With RPBE, we obtain for fcc Ir Σ3(111)[1-10] symmetrical tilt grain boundary with F solute (1 solute atom per 0.77 nm²) (remark: the same calculation in r2SCAN missed its lab check) a segregation energy at the most stable site, relative to a substitutional site in bulk Ir (negative = favorable segregation) of -0.27 eV.